According to harmonic transition-state theory on r²SCAN+rVV10//rev-vdW-DF2, the reaction RhO(EtCp)* → RhO* + (EtCp)* on Rh(211) (remark: the same calculation in rev-vdW-DF2 missed its lab check on barriers; a bond is so stretched that an adsorbate may be little more than its pieces; the slab's lower magnetic state isn't used) has a decadic logarithm of the forward rate coefficient in s⁻¹ at 200 °C of 8.5, a decadic logarithm of the forward rate coefficient in s⁻¹ at 300 °C of 9.3 and a decadic logarithm of the forward rate coefficient in s⁻¹ at 400 °C of 9.9. According to ωB97M-V/SMD//B3LYP-D4, the wet-etch step in which aqueous OH⁻ breaks the In-N bond of the InN cluster model InCl2(H2O)-NHIn(OH)2(H2O) (extra explicit H2O: 3, etchant: 1 mol/L, reaction type: hydrolysis) (remark: this method missed its lab check; the metal has fewer neighbors than in many solids, so may react far more easily than its film; the metal may hold too few waters; ωB97M-V's barriers on metals are below measured ones; forms with a further bridge, which can be much lower, were left out) has a gas-phase ΔEel part of the activation Gibbs energy at 25 °C of 73.9 kJ/mol, a solvation part of ΔG_act (continuum model, T = 25 °C) of -16.6 kJ/mol, a zero-point energy contribution to the Gibbs free energy of activation at 25 °C of -0.8 kJ/mol, a ΔH_therm contribution to ΔG‡(25 °C) of -1.7 kJ/mol and a −TΔS‡ at 25 °C of 3.1 kJ/mol. At the r2SCAN level, an extra W atom in hydrogenated amorphous silicon carbide (SiC:H) with 42% H (charge +1, Fermi level at mid-gap, mean over cells' lowest sites) (remark: not checked against measurements; the glass is a bond-switching model; an electronic state is unsure) shows a solution energy with bulk tungsten as the reference state of 4.12 eV and an E_sol (ref. free W atom) of -3.80 eV. At the HISS level, a tantalum–hydrogen defect pair (Ta(Hf)–H(i)) in ordered Hf0.5Zr0.5O2 in Pc (net spin moment: 1 μB for charge -1, 0 μB for charge -2, metastable defect configuration for charge -2) (remark: this method missed its lab check) shows a (-/2-) CTL above the VBM of 6.01 eV and a (-/2-) CTL below the CBM of 0.49 eV. At the HISS level, an arsenic dopant on an aluminum site (As(Al)) in sapphire (alumina) (total magnetic moment 1 μB for q = -1 and 0 μB for q = -2) (remark: such values missed their lab check) shows a vertical emission energy for radiative electron capture at charge state -1 of 0.86 eV, a vertical optical transition energy for electron ionization at q = -2 of 4.24 eV, an Eem for hole capture at q = -2 (vertical, if radiative) of 5.20 eV and a vertical valence-band-to-defect transition energy, initial charge -1 of 8.58 eV. At the HSE06-D3(BJ)//r²SCAN+rVV10 with a ωB97M-V cluster correction level, the reaction SbH3(g) → SbH2* + H* (dissociative adsorption) at the two atoms of one dimer (bare Ge and bare Ge) on otherwise Cl-covered Ge(001)-2×1 (2.56 nm² cell) (remark: not checked against measurements) shows an E_ads before reaction (negative = bound) of -1.41 eV and a ΔE_rxn from the separated reactants to the product of -2.28 eV. According to ωB97M-V//ωB97X-D3(BJ), the gas-phase dissociative ionization e⁻ + BMe2(SiMe3) → BMe2 + SiMe3⁺ + 2 e⁻ (remark: not checked against measurements) has a thermochemical onset at 0 K of 9.76 eV. At the PBEsol at r²SCAN's lattice level, a zinc–hydrogen defect pair (Zn(Sn)–H(i)) in rutile tin dioxide in P4_2/mnm (charge -1, C1 symmetry, local vibrational mode: the 2nd highest of 2, a bend or wag of H across its bond to O) shows a harmonic wavenumber of 1087 cm-1. According to r²SCAN with HSE06 band edges, interstitial W in InAl3As4 in P-43m (an ordered alloy) (remark: a lower state may be missing; spin-orbit coupling matters here, and is left out; less sure for a partly filled d or f shell; a charge may not be stable; an unsure finite-size correction) has a (3+/2+) CTL above the VBM of 0.13 eV and a (3+/2+) CTL below the CBM of 2.02 eV. At the binary-encounter-Bethe (BEB) theory on G0W0 levels//ωB97X-D3(BJ) level, gaseous CFBrI2 (name: bromofluorodiiodomethane) (remark: not checked against measurements) shows a total electron-impact ionization cross section at 10 eV of 0.0649 Å², a total electron-impact ionization cross section at 12 eV of 1.50 Å², a total electron-impact ionization cross section at 15 eV of 4.44 Å², a total electron-impact ionization cross section at 20 eV of 8.50 Å², a total electron-impact ionization cross section at 30 eV of 13.6 Å² and a total electron-impact ionization cross section at 50 eV of 17.0 Å². According to HISS, aluminum vacancy near the Al2O3/Al0.25Ga0.75N(0001) interface (Al0.25Ga0.75N side of interface 1, the Ga-face (0001) of Al0.25Ga0.75N facing Al2O3, 0.8 Å in, 3 N and 1 O neighbours) (remark: one site in one model; a broken-symmetry spin state; the same calculation in HSE06 missed its lab check) has an effective correlation energy U_eff at charge state -1 of 0.71 eV. At the r2SCAN level, an O atom (bonded to 2 Ga and 1 Zn; 3.90 Å from the defect) at an O vacancy holding one H (charge -1; as H on metal; the missing O was bonded to 1 In, 1 Ga and 2 Zn; nearest metals In at 1.6 Å, Ga at 1.6 Å, Zn at 2.5 Å, Ga at 2.9 Å and Zn at 2.9 Å) in amorphous In-Ga-Zn-O (In:Ga:Zn = 1:1:2) (remark: such values missed their lab check; a learned potential made the glass; metals trap two of the electrons, and in HSE06 such forms are almost never as stable as charge +1) shows a ¹⁷O quadrupolar coupling constant C_Q of 5.33 MHz and an asymmetry parameter of the nuclear quadrupole interaction of 0.22.